[G0W0@ωB97X-D3(BJ)//ωB97X-D3(BJ)] gaseous Co(tBu-dad), name: (1,4-di-tert-butyl-1,4-diazabutadiene)cobalt (remark: not checked against measurements; a ground state's spin is unsure): ionization energy of occupied level 31, counted from the highest, degenerate levels grouped = 16.6 eV, ionization energy of occupied level 32, counted from the highest, degenerate levels grouped = 18.1 eV, ionization energy of occupied level 33, counted from the highest, degenerate levels grouped = 18.8 eV, ionization energy of occupied level 34, counted from the highest, degenerate levels grouped = 21.2 eV, ionization energy of occupied level 35, counted from the highest, degenerate levels grouped = 22.2 eV, ionization energy of occupied level 36, counted from the highest, degenerate levels grouped = 24.1 eV